Q: What does scalar-relativistic r2SCAN give for the As–Ir pair (neutral atoms, isolated) (lowest state found, E_int/Vnn, with Vnn the nuclear repulsion energy) (remark: not checked against measurements; lacks spin-orbit coupling, which matters here)?
A: The screening function χ at an internuclear separation of 1.6 Å is 0.000260, the screening function χ at an internuclear separation of 1.8 Å is -7.34e-05 and the screening function χ at an internuclear separation of 2 Å is -0.000198.

Task: estimate the HSE06 result for N on O's site in amorphous In-Ga oxide (In:Ga = 2:1) (at an O site originally bonded to Ga at 1.87 Å, Ga at 1.89 Å, In at 2.41 Å, In at 2.47 Å) (remark: a learned potential made the glass; not checked against measurements, and a related check on crystals missed; a single hole may be bound too weakly; one site in one model; a lower form of another sort isn't counted).
Answer: effective Hubbard correlation energy U of the defect -0.48 eV

Task: estimate the r2SCAN+rVV10 result for the reaction HfCp(NMe2)3 → Hf(C5H5)(NMe2)2* + NMe2* (HfCp(NMe2)3 = (cyclopentadienyl)tris(dimethylamido)hafnium) at a full inhibitor layer of diethyl sulfide (bound by Et2S → C4H9S* + ½ H2; 2.7 per nm²) on pristine Cu(111) (surface cell area 1.48 nm²) (remark: the inhibitors move aside, over an unknown barrier).
Answer: q_Bader of the reacting Cu atom at the transition state 0.20 e, q_Bader of the reacting Hf atom at the transition state 2.25 e and q_Bader of the reacting N atom at the transition state -1.10 e

Task: estimate the r2SCAN result for iridium [Fm-3m] (pure shear stress on the (110) plane in the [001] direction).
Answer: length of the most stretched Ir–Ir bond at 0% shear strain 2.718 Å, length of the most stretched Ir–Ir bond at 1.4% shear strain 2.731 Å, length of the most stretched Ir–Ir bond at 3.5% shear strain 2.753 Å, length of the most stretched Ir–Ir bond at 7% shear strain 2.791 Å and length of the most stretched Ir–Ir bond at 10.5% shear strain 2.833 Å